Calculated properties

[r²SCAN] Hf2Fe3Sn (space group P63/mmc), (10-10) facet, d_slab = 4.4 Å (remark: doubtful: it includes the strain energy of another functional's geometry): surface energy = 2.39 J/m2
[SOGGA] BiSO (space group I4/mmm): computed band gap = 0.25 eV